Simulation summary

Calculations on ZnSc2O (space group R-3m) with r²SCAN yield a formation energy of -1.70 eV/atom.